Calculated properties

formula; functional; E_bind of the complex [kJ mol⁻¹]; energy barrier of the insertion reaction [kJ mol⁻¹]; reaction energy ΔE [kJ mol⁻¹]
BCl + H3Si–Cl insertion reaction; ωB97M-V (Psi4, def2-TZVPD); 6.86; 25.15; -234.78